Computed values

- Ir₂Pd (I4/mmm), [001] axis strained uniaxially by -3%: DFT-PBEsol density of electronic states g(E) within roughly 0.2 eV on either side of the Fermi level 1.256 states/eV per atom
- CuAlSSe (R3m), -1.5% (112̄0) biaxial strain: DFT-PBE cell length a 3.847 Å, lattice constant c 18.98 Å, density 4.079 g/cm³, average distance from each atom to its closest neighbor 2.277 Å, shortest Se–neighbor distance in the first coordination shell 2.476 Å, largest Se–ligand distance in the first coordination shell 2.494 Å
- ordered PbGe₀.₅Si₂.₅ (Cmm2), [001] axis strained uniaxially by +0.8%: DFT-PBE cell length a 8.206 Å, cell length b 8.249 Å, lattice constant c 6.025 Å, density 5.109 g/cm³, average distance from each atom to its closest neighbor 2.490 Å, shortest Ge–neighbor distance in the first coordination shell 2.471 Å
- B₅P₃As₂ (R3m), [0001] axis strained uniaxially by -1.5%: DFT-PBEsol (remark: without LO-TO splitting) highest Γ-point phonon frequency 814 1/cm
- In2GaAlP4 (P1), Cm order with 54% unlike pairs: PBE+D3(BJ) energy per atom referenced to the Cm-ordered phase with 46% unlike pairs -12.43 meV/atom
- antimony(III) sulfide (R3̄m): DFT (LDA) (remark: doubtful: the gap is so narrow that the bands may be crossed or inverted) theoretical energy gap 0.1 eV; vs measured: Sb2S3 (Pnma): band gap = 1.7 eV (0 K)
- Pd₂Au₂In₃Sn (Amm2): DFT (LDA) largest In–ligand distance in the first coordination shell 3.022 Å
- KSbS₂ (C2/c): DFT (r2SCAN) shortest K–neighbor distance in the first coordination shell 3.226 Å, largest K–ligand distance in the first coordination shell 3.231 Å
- TiCo₂Al (P4/mmm), [001] axis strained uniaxially by -3%: DFT (r2SCAN) total magnetic moment per atom 0.3 μB/atom; vs measured: unstrained TiCo2Al (Fm-3m): saturation moment per atom = 0.177 μB (at 4.2 or 5 K)
- elpasolite cesium silver antimony chloride, -1% (110) biaxial strain: DFT (LDA) (remark: doubtful) electron band mass 0.34 m_e
- Ti₂NBr (Pmm2), +1.5% (001) biaxial strain: MACE-MPA-0 (machine-learned potential) strain energy per atom 3.654 meV/atom, average in-plane stress (tensile positive) 2.615 GPa
- ordered Sn₀.₅Si₀.₅O₂ (Pmmm), under 10 GPa pressure: PBE+D3(BJ) theoretical energy gap 1.8 eV